Simulation summary

Task: estimate the r2SCAN+rVV10 result for the (001) surface of monoclinic LiO8 (space group P2/m) (outermost layer 2 O, subsurface Li).
Answer: work function Φ 5.3 eV

Task: estimate the r2SCAN meta-GGA result for the (10-11) surface of hexagonal Ru7Mo (space group P-6m2) (outermost layer 2 Ru, subsurface 2 Ru and MoRu).
Answer: work function Φ 4.5 eV